Compound  Case  Functional  Remark  P 2p binding energy shift with respect to the pristine bulk [eV]
zincblende InP  Au_In, charge -2, atom: P with 1 Au at 2.42 Å and 3 In at 2.52 Å, 2.4 Å from the defect  HSE06 ΔSCF on r2SCAN geometries  such values missed their lab check, which had only other elements; one k-point can split like atoms by about 0.3 eV  -0.71